Computed values

According to r2SCAN+rVV10//rev-vdW-DF2, CCHCHCHCHC(ads) → CCHCHCCHC(ads) + H(ads) on tetragonal MoSi2(110) (Mo/Si termination) (remark: the same calculation in rev-vdW-DF2 missed its lab check; the barrier may be too low, as DFT didn't follow the whole path) has an activation barrier from the adsorbed reactant of 1.02 eV.
At the r2SCAN+rVV10//rev-vdW-DF2 level, the reaction Co(acac)3* → Co(CH3C(O)CHC(CH2)O)(acac)2* + H* on Si-terminated CoSi2(111) precovered with 6.1 H per nm² (1.49 nm² cell, acac: acetylacetonate) (remark: the same calculation in rev-vdW-DF2 missed its lab check on clean surfaces' barriers) shows an activation barrier from the adsorbed reactant of 0.95 eV.
At the optB88-vdW//rev-vdW-DF2 level, the reaction Hf(MeCp)2(NH2)* → Hf(MeCp)2(NH)* + H* on Hf/N-terminated HfN(100) (remark: the same calculation in rev-vdW-DF2 missed its lab check) shows an activation barrier from the adsorbed reactant of 1.35 eV.
At the rev-vdW-DF2 level, the loss of one H atom from adsorbed CHCOH to the Rh(100) surface, leaving CHCO* and H* (remark: this method missed its lab check) shows an activation barrier from the adsorbed reactant of 1.06 eV and an energy of the transition state relative to the gas-phase reactant of -2.94 eV.
According to optB88-vdW//rev-vdW-DF2, the reaction Pt(CH3)2(CO)2* → Pt(CH2)(CH3)(CO)2* + H* on Si-terminated PtSi(011) (axes b < a < c) precovered with 3.8 CH3 per nm² (1.58 nm² cell) (remark: the same calculation in rev-vdW-DF2 missed its lab check on clean surfaces' barriers) has an activation barrier from the adsorbed reactant of 1.48 eV, an energy of the transition state relative to the gas-phase reactant of 0.09 eV and an energy of the transition state less that on the clean surface, both relative to the gas of 0.77 eV.
At the r2SCAN+rVV10//rev-vdW-DF2 level, *Mo(N(CH3)2)4 → *Mo(CH3NCH2)(N(CH3)2)3 + *H over Al/Mo(110) (Al precoverage 14.3 atoms/nm²) (1.75 nm² cell) (remark: the same calculation in rev-vdW-DF2 missed its lab check on clean surfaces' barriers; the barrier may be too high, as the path starts above the reactants' lowest state) shows an activation barrier from the adsorbed reactant of 0.94 eV and an energy of the transition state relative to the gas-phase reactant of -0.16 eV.
According to r2SCAN+rVV10//rev-vdW-DF2, the reaction AlH(EtCp)* → AlH* + (EtCp)* on Al-terminated Ni2Al3(10-11) (remark: the same calculation in rev-vdW-DF2 missed its lab check) has an activation barrier from the adsorbed reactant of 0.38 eV.
At the r2SCAN+rVV10//rev-vdW-DF2 level, the reaction Al(C2H5)(acac)* → Al(C2H5)* + acac* on Al/Cu-terminated η2-CuAl(001) (axes b < c < a) (acac: acetylacetonate) (remark: the same calculation in rev-vdW-DF2 missed its lab check) shows an activation barrier from the adsorbed reactant of 1.96 eV.
At the RPBE//rev-vdW-DF2 level, the elementary step HCN* → CN* + H* on the Al/Cu-terminated θ-CuAl2(101) surface (remark: a much lower path may exist) shows an activation barrier from the adsorbed reactant of 1.10 eV and an energy of the transition state relative to the gas-phase reactant of 0.47 eV.
At the r2SCAN+rVV10//rev-vdW-DF2 level, the reaction NiCp(NO)* → Ni(NO)* + (Cp)* on Ni/Si-terminated NiSi(111) precovered with 2.6 Si per nm² (1.16 nm² cell) (remark: the same calculation in rev-vdW-DF2 missed its lab check on clean surfaces' barriers; an adsorbed state may be short-lived; the path may rise further; only an estimate, as no saddle converged) shows an activation barrier from the adsorbed reactant of 1.13 eV.
According to RPBE//rev-vdW-DF2, the reaction acac* → CH3C(CH)O* + CH3CO* on Ir(100) (acac: acetylacetonate) has an activation barrier from the adsorbed reactant of 0.35 eV.
At the r2SCAN+rVV10//rev-vdW-DF2 level, the reaction AlH2F* → AlHF* + H* on Al-terminated D023-ZrAl3(110) (remark: the same calculation in rev-vdW-DF2 missed its lab check) shows an activation barrier from the adsorbed reactant of 0.32 eV and an energy of the transition state relative to the gas-phase reactant of -1.99 eV.
According to r2SCAN+rVV10//rev-vdW-DF2, the step cyclo[C(CH3)(SiI2)CHCHCHCH]* → (C5H4CH3)* + SiI2* on Si-terminated HfSi(210) (axes b < c < a) (remark: the same calculation in rev-vdW-DF2 missed its lab check) has an activation barrier from the adsorbed reactant of 1.04 eV.
At the rev-vdW-DF2 level, the reaction cyclo[CH2CH2CH2CHCHCH]* → chd* + H* on Si/Ti-terminated Ti5Si3(0001) (chd: 1,3-cyclohexadiene) (remark: this method missed its lab check; the program warned about an electronic state) shows an activation barrier from the adsorbed reactant of 0.57 eV.
According to RPBE//rev-vdW-DF2, the reaction SiCl2CH3* → SiClCH3* + Cl* on Si/Ti-terminated C54-TiSi2(131) (axes a < b < c) has an activation barrier from the adsorbed reactant of 0.07 eV.
At the rev-vdW-DF2 level, the elementary step Al(N(CH3)2)F2* → F* + Al(N(CH3)2)F* on the Al termination of NiAl(100) (remark: this method missed its lab check) shows an activation barrier from the adsorbed reactant of 0.47 eV and an energy of the transition state relative to the gas-phase reactant of -2.61 eV.
According to optB88-vdW//rev-vdW-DF2, AlH(CH3)2Cl(a) → Al(CH3)2Cl(a) + H(a) on the Al-terminated (110) face of Al3Ta (remark: the same calculation in rev-vdW-DF2 missed its lab check) has an activation barrier from the adsorbed reactant of 0.57 eV.
According to optB88-vdW//rev-vdW-DF2, the SiH3–H bond-breaking step SiH4* → SiH3* + H* on Si-terminated Mo3Si(110) with 3.7 PF3 nm⁻² preadsorbed (1.35 nm² cell) (remark: the same calculation in rev-vdW-DF2 missed its lab check on clean surfaces' barriers; the layer rearranges into a higher form than its reference, and a lower one may exist) has an activation barrier from the adsorbed reactant of 0.21 eV, a reverse activation barrier from the separately adsorbed products of 0.01 eV, an energy of the transition state relative to the gas-phase reactant of -0.70 eV and an energy of the transition state less that on the clean surface, both relative to the gas of 0.34 eV.
At the r2SCAN+rVV10//rev-vdW-DF2 level, the reaction CH3NCH2* → CH3NCH* + H* on Sc/Si-terminated ScSi(010) (axes c < a < b) (remark: the same calculation in rev-vdW-DF2 missed its lab check) shows an activation barrier from the adsorbed reactant of 0.80 eV and an energy of the transition state relative to the gas-phase reactant of -1.05 eV.
At the RPBE//rev-vdW-DF2 level, the bond-breaking step CH3CH2OH* → CH3CH2O* + hydrogen adatom on ruthenium (0001) with a preadsorbed C2H5 density of 4.9 nm⁻² (1.02 nm² cell) (remark: the layer has a lower arrangement that the search missed; the layer rearranges into a lower form than its reference; the search may have missed a lower arrangement of the layer; the reactant is unbound in this method, so this means little) shows an activation barrier from the adsorbed reactant of 0.61 eV.
At the optB88-vdW//rev-vdW-DF2 level, the SiH2CH3* → SiHCH3* + H* elementary reaction on Si-terminated ZrSi2 ((021) facet, axes c < a < b) (remark: the same calculation in rev-vdW-DF2 missed its lab check) shows an activation barrier from the adsorbed reactant of 0.57 eV.
According to rev-vdW-DF2, the reaction SiH2I2* → SiH2I* + I* on Ni-terminated δ-Ni2Si(100) (axes b < a < c) precovered with 2.9 PF3 per nm² (1.05 nm² cell) (remark: this method missed its lab check on clean surfaces' barriers; the layer rearranges into a higher form than its reference, and a lower one may exist; a pose with a barely broken bond is lower; an adsorbate has partly split; an adsorbed state may be short-lived; it may split as it lands) has an activation barrier from the adsorbed reactant of 0.32 eV.
At the r2SCAN+rVV10//rev-vdW-DF2 level, the reaction CH3NH2* → CH3* + NH2* on Si-terminated Mo5Si3(110) (remark: the same calculation in rev-vdW-DF2 missed its lab check; only an estimate, as no saddle converged) shows an activation barrier from the adsorbed reactant of 1.60 eV and an energy of the transition state relative to the gas-phase reactant of 0.42 eV.
At the r2SCAN+rVV10//rev-vdW-DF2 level, the loss of one H atom from adsorbed (CH3)3CNH2 to the Co(0001) surface, leaving CH3C(CH2)(CH3)NH2* and H* (remark: the same calculation in rev-vdW-DF2 missed its lab check) shows an activation barrier from the adsorbed reactant of 0.93 eV and an energy of the transition state relative to the gas-phase reactant of -0.35 eV.